{"compound": "Mg4SSeTe2", "space_group": "Cm", "method": "PET-MAD-S 1.6 (machine-learned potential)", "heat of formation [eV atom⁻¹]": -1.28}
{"compound": "Cd2Zn2S3Se", "space_group": "R3m", "system": "-1.5% uniaxial strain along [0001]", "method": "DFT (PBEsol)", "cell volume per atom [Å3/atom]": 22.6}
{"compound": "lead strontium ruthenium oxide PbSrRu2O6", "space_group": "Fm-3m", "system": "lattice parameters set to BaSrRu2O6 values", "method": "vdW-DF-cx", "theoretical band gap Eg [eV]": 0.00}
{"compound": "Y4Sb2Se3", "space_group": "P-43m", "method": "HSE06 hybrid DFT", "theoretical lowest direct bandgap [eV]": 0.537}
{"compound": "Mg3Zr2O7", "space_group": "Cmc21", "method": "MACE-MPA-0 (machine-learned potential)", "heat of formation [eV atom⁻¹]": -3.07}
{"compound": "SrEuMg4Sb4", "space_group": "P2/m", "method": "DFT (PBEsol)", "magnetic moment [μ_B/atom]": 0.70}
{"compound": "ordered Zn0.5Hg0.5Te", "space_group": "R3m", "method": "Stillinger-Weber (force field)", "lowest zone-centre optic mode frequency (negative when imaginary) [1/cm]": 45.26}
{"compound": "tungsten molybdenum nitride W2MoN3", "space_group": "Amm2", "system": "(010) biaxial strain, ε = +3%", "method": "DFT (PBEsol)", "average DOS within approximately ±0.2 eV of the Fermi level [states/eV per atom]": 0.587}